Calculated properties

Task: estimate the HISS result for an O dangling bond (backed by one Ge) near the interface of GeO2 on Ge(001) (d_int = 5.0 Å (in a-GeO2, from interface #2)) (remark: one site in one model; the same calculation in HSE06 missed its lab check).
Answer: defect level (0/-1) above EV of germanium 0.22 eV

Q: What does DFT-HSE06 give for a Ge dangling bond (backed by two Ge and one O) near the interface of Al2O3 on Ge(001) (0.2 Å into the Ge from interface 2, the lower (001) face of Ge against Al2O3) (remark: one site in one model; this method failed its lab check on Si and SiC)?
A: The defect level (+1/-1) above EV of germanium is 0.25 eV, the separation of the Ge conduction-band bottom from the +1/-1 charge-state transition level, E_CBM − ε is 0.41 eV, the defect level (+1/-1) above EV of a-Al2O3 is 2.51 eV and the (+1/-1) charge transition level below the CBM of amorphous Al2O3 is 2.93 eV.

Task: estimate the HISS result for a Si dangling bond (backed by two O and one Ge) near the interface of SiO2 on Ge(001) (1.1 Å into the amorphous SiO2 from interface 2) (remark: one site in one model; one charge is only metastable; the same calculation in HSE06 missed its lab check).
Answer: defect level (+1/-1) above EV of germanium 1.33 eV

Q: What does DFT-r2SCAN give for a Ge dangling bond (backed by two Ge and one O) with P in place of the Ge near the interface of HfO2 on Ge(001) (0.3 Å into the Ge from interface 2, the lower (001) face of Ge against HfO2) (remark: one site in one model; a metastable level in HSE06; includes a wider rearrangement of the stack; the same calculation in HSE06 missed its lab check)?
A: The defect level (-1/-2) above EV of germanium is 0.26 eV.